Calculated properties

Ca2AgAu3Zn4 (P-4m2) was studied in r2SCAN, where its mean Bader basin volume (Ca) equals 14.4 Å³, its mean Bader basin volume (Ag) equals 21.1 Å³, its mean Bader basin volume (Au) equals 27.9 Å³ and its mean Bader basin volume (Zn) equals 16.2 Å³.

Zr4CoC2 (Cmcm) was studied in r2SCAN, where its mean Bader basin volume (Zr) equals 14.3 Å³, its mean Bader basin volume (Co) equals 22.7 Å³ and its mean Bader basin volume (C) equals 15.0 Å³.

Within r2SCAN, Pd2ZnIn (P4/mmm) is found to have a mean Bader basin volume (Pd) of 17.8 Å³, a mean Bader basin volume (Zn) of 12.4 Å³ and a mean Bader basin volume (In) of 15.2 Å³.

NaPu2F6 (I4/mmm) was studied in r2SCAN+U, where its mean Bader basin volume (Na) equals 8.6 Å³, its mean Bader basin volume (Pu) equals 19.9 Å³ and its mean Bader basin volume (F) equals 15.0 Å³.

orthorhombic bismuth tungstate (Pca21) was studied in r2SCAN, where its mean Bader basin volume (Bi) equals 18.5 Å³, its mean Bader basin volume (W) equals 9.0 Å³ and its mean Bader basin volume (O) equals 13.1 Å³.

ZrTi2NbN4 (P2/m) was studied in r2SCAN, where its mean Bader basin volume (Zr) equals 10.8 Å³, its mean Bader basin volume (Ti) equals 7.8 Å³, its mean Bader basin volume (Nb) equals 11.5 Å³ and its mean Bader basin volume (N) equals 11.4 Å³.

Within r2SCAN, CuAu6Zn2 (P42/mnm) is found to have a mean Bader basin volume (Cu) of 10.9 Å³, a mean Bader basin volume (Au) of 18.5 Å³ and a mean Bader basin volume (Zn) of 11.1 Å³.

Within r2SCAN, Ti4AlAsN2 (P-6m2) is found to have a mean Bader basin volume (Ti) of 9.6 Å³, a mean Bader basin volume (Al) of 22.1 Å³, a mean Bader basin volume (As) of 19.8 Å³ and a mean Bader basin volume (N) of 11.8 Å³.

Within r2SCAN, Gd2O2Te (gadolinium oxytelluride) (I4/mmm) is found to have a mean Bader basin volume (Gd) of 16.1 Å³, a mean Bader basin volume (O) of 13.0 Å³ and a mean Bader basin volume (Te) of 41.0 Å³.

PbS3O10 (Pbcn) was studied in r2SCAN, where its mean Bader basin volume (Pb) equals 21.3 Å³, its mean Bader basin volume (S) equals 4.0 Å³ and its mean Bader basin volume (O) equals 15.8 Å³.

Within r2SCAN, MgCuAu4Zn2 (R-3m) is found to have a mean Bader basin volume (Mg) of 5.3 Å³, a mean Bader basin volume (Cu) of 11.3 Å³, a mean Bader basin volume (Au) of 21.4 Å³ and a mean Bader basin volume (Zn) of 11.7 Å³.

Within r2SCAN+U, Mn9Fe4O24 (Cm) is found to have a mean Bader basin volume (Mn) of 6.8 Å³, a mean Bader basin volume (Fe) of 8.1 Å³ and a mean Bader basin volume (O) of 13.2 Å³.